Calculations on trigonal SrMg2N2 (P-3m1) with r²SCAN+rVV10 yield a volume of 14.2 Å³/atom.

Calculations on NiPdTe (Pnma) with DFT-PBEsol yield a net moment of 0.00 μB/atom.

With DFT-r2SCAN, we obtain for YPt5Si3 (Cmcm) a volume of 17.0 Å³/atom.

With r²SCAN0, we obtain for orthorhombic Sr23Ca8CuO32 (Pmmm) (remark: the magnetic order is undecided) a net moment of 0.02 μB/atom.

Calculations on Ti2AuBe2 (P4/mbm) with DFT-PBEsol yield a density of 7.99 g/cm³, an energy above competing phases of -54 meV/atom and a states at Fermi level of 0.47 per eV per atom.

With DFT-r2SCAN, we obtain for tetragonal Sr2Fe2OSe2F2 (I4/mmm) a volume of 17.2 Å³/atom.

Calculations on triclinic Sr15Ni16MoO48 (P1) with r²SCAN+U (remark: the magnetic order is undecided) yield a largest atomic moment of 1.66 μB, a magnetisation of 0.05 T and a lead of parallel spins over the best other order of 0.0 meV per magnetic atom.

Calculations on BiP5 (Cmc21) with DFT-HSE06 yield a calculated least direct gap of 0.59 eV.

Calculations on Hg4CdTeSe4 (I-4m2) with DFT-HSE06 yield a net moment of 0.00 μB/atom.

With r²SCAN+U, we obtain for La16ZnNi7Ir8O48 (P-1) a volume of 12.5 Å³/atom.

With DFT-r2SCAN, we obtain for tetragonal erbium orthophosphate (I41/amd) an electronic permittivity by r2SCAN of 3.12.

With DFT-PBEsol, we obtain for α2-trititanium aluminide a density of 4.39 g/cm³, an energy above competing phases of -45 meV/atom and a states at Fermi level of 0.58 per eV per atom. In experiments on it, the density is 4.2 g/cm³.